Computed values

BaCdIn3 [No. 119], uniaxially strained by +2% along [100] / HSE06 hybrid DFT / calculated bandgap energy: 0.00 eV
Mg5InSi [No. 123] / HSE06 hybrid DFT / calculated bandgap energy: 0.00 eV
Al2GeS [No. 122] / HSE06 hybrid DFT / calculated bandgap energy: 1.76 eV
LaNiCu2 [No. 166], lattice parameters set to SrNiCu2 values / DFT-LDA / calculated bandgap energy: 0.00 eV